Hg2SeS in P-4m2, 3 + 3 superlattice / GGA-PBEsol / crystal density 7.809 g cm⁻³ / mean distance to the closest neighbouring atom 2.598 Å / lattice parameter a 4.259 Å / unit-cell parameter c 18.01 Å / average distance between Se and its 4 nearest neighbours 2.652 Å / average distance between S and its 4 nearest neighbours 2.561 Å
MnCo3 in P4/mmm / MEAM (force field) / bulk modulus K 187 GPa
TiSnS4 in I-4, 1 + 1 superlattice / PET-OMat-S (machine-learned potential) / heat of formation -0.69 eV per atom
InSb2Se, free-standing 2D crystal, two layers, parallel, Sb over Se / r2SCAN+D3(BJ) / lattice parameter a 4.054 Å / mean distance to the closest neighbouring atom 2.777 Å / out-of-plane distance between the outermost atoms 13.99 Å / center-to-center interlayer distance 8.746 Å